* SbO$_2$At [Cmcm], (001) biaxial strain, ε = -2%: optB88-vdW (remark: doubtful: it relaxed to a cell whose proportions differ from the given one's by over 8%) electronic density of states near the Fermi level (within about 0.2 eV) 0.553 states/eV per atom, strain energy E$_s$ 6.739 meV per atom, average in-plane normal stress (+ tensile, − compressive) -2.203 GPa
* ZnFe$_3$ [Pm$\bar{3}$m]: DFT-PBEsol electronic density of states near the Fermi level (within about 0.2 eV) 0.926 states/eV per atom, average Fermi velocity 2.888 10⁵ m/s, spin polarization P close to the Fermi level 12.48 %, isotropic shear modulus μ (Hill approximation) 57.45 GPa, modulus of elasticity (Hill average) 151.8 GPa, elastic constant C$_{11}$ 160.1 GPa